{"formula": "a-SiO2 (4.1 OH/nm²)", "case": "reaction O-H* + Si(OH)(OtBu)3 → O-Si(OtBu)3* + H2O (Si(OH)(OtBu)3 = tris(tert-butoxy)(hydroxy)silane), 10 Pa gas pressure, 1.45 nm² cell", "xc": "transition-state theory on ωB97M-V//r2SCAN+rVV10", "remark": "r2SCAN+rVV10 missed its lab check on sticking probabilities; one patch of a glass that a learned potential made; the slab has a lower form; with estimated vibrations", "log10 of net reaction events per site per second at 150 °C, disregarding competing reactions": -7.2, "log10 of net reaction events per site per second at 250 °C, disregarding competing reactions": -4.9, "log10 of net reaction events per site per second at 350 °C, disregarding competing reactions": -4.6, "log10 of net reaction events per site per second at 450 °C, disregarding competing reactions": -4.4}